First-principles data

DFT (LDA) predicts that an isolated sheet of GeRhTe3 (space group R-3) (2 layers thick) has an electron affinity of 4.7 eV.

PET-OMAD-S (machine-learned potential) gives La6C2N (space group C2/m) a ΔEf of -0.4 eV/atom.

r²SCAN+rVV10 gives neutral V_Sr in MoCaSr2N4 (space group Pmn21) (supercell size: 32 atoms) a total spin moment per cell of 2 μ_B and a largest on-site spin moment of 0.403 μ_B.

WC gives the (100) surface of MgHgTe2 (space group Pmn21) (4.6 Å film) a valence band maximum below the vacuum level of 5.4 eV.